PBEsol ΔSCF on r²SCAN+rVV10 geometries gives a surface Ga atom (bonded to 3 O, and to Cl of the adsorbate; level with the adsorbate-free surface's top heavy atom) beside reacted Cl2 (split into Cl (on O) and Cl (on Ga)) on clean β-Ga2O3(010) surface (surface coverage 0.73 nm⁻²) (remark: its lab check passed, but had no case like this; the surface is metastable, as it has a lower form; its calibration, in a metal, may not carry over; other products may be lower) a Ga 2p3/2 core ionization energy (relative to the vacuum level of the surface with no adsorbate, calibrated using one experimental peak) of 1123.90 eV.